Calculated properties

1. tetragonal MoTi₂ (I4/mmm): r2SCAN magnetization M 0.29 μ_B/atom
2. SrHg3 (P63/mmc): anisotropic Eliashberg theory in PBEsol critical temperature within the anisotropic Migdal–Eliashberg formalism 2.3 K